DFT (LDA) run on Ag2AsPN4 (I-4) (remark: doubtful: it includes the strain energy of another functional's geometry) finished: mixing enthalpy with respect to I-42d AgPN2 and I-42d AgAsN2 = 4.294 meV atom⁻¹